DFT results

r2SCAN + Landauer transport predicts that Cu at the Σ9 symmetric tilt GB in bcc W with boundary plane (114) and tilt axis [1-10] (taking the place of tungsten atoms, 1.17 solute atoms per square nanometre) (remark: this method missed its lab check on pure metals' clean boundaries; the functionals differ widely on the added resistance; may not be converged) has an increase in resistance-area product over the clean boundary of 0.050 fΩ m², a RA of 1.37 fΩ m², an average reflection probability R of 54.4 % and a Landauer conductance per unit cross-sectional area of 0.3970 ×10¹⁵ S/m².

r2SCAN+rVV10 gives the reaction O-Hf(NMe2)3* + H2O → O-Hf(NMe2)2(OH)* + HNMe2 (co-reactant's ligand exchange; following O-H* + Hf(NMe2)4 → O-Hf(NMe2)3* + HNMe2; the grafted Hf is bonded to one O and one OH of the surface) on OH-covered a-Ta2O5 with 4.7 OH nm⁻² (in-plane supercell area 1.27 nm²) (remark: this method missed its lab check on barriers; a barrierless path may exist; a lower path may exist; one patch of a glass that a learned potential made; the starting surface has a lower form) a transition-state energy relative to the adsorbed state of 0.01 eV and a transition-state energy relative to the separated reactants of -0.78 eV.

ωB97M-V/SMD//B3LYP-D4 gives Si-C bond oxidation by H2SO5(aq) (low-k organosilicate, cluster model Si(OH)2F-CH3) (stepwise oxidation mechanism, with 3 additional explicit waters, etchant as a preformed complex at 1 M) (remark: this method missed its lab check; probably too high, as this functional overestimates saddles with a long O-O bond) a relative electronic energy of TS2 (C-O forming, Si-C breaking, O-O breaking, H transfer) vs. separated reactants of 91.2 kJ/mol.

r2SCAN meta-GGA gives a Zn atom (bonded to 4 O; 2.59 Å from the defect) at interstitial H (charge +1; as a hydroxyl; nearest metals Ga at 2.5 Å, Zn at 2.6 Å, Zn at 2.7 Å, Ga at 2.8 Å and Zn at 3.0 Å) in Ga-Zn-O in the amorphous phase (Ga:Zn at. ratio 1:2) (remark: such values missed their lab check; a learned potential made the glass; includes a lasting rearrangement of the glass) a ⁶⁷Zn NQCC (C_Q) of 32.6 MHz and a ηQ of 0.39.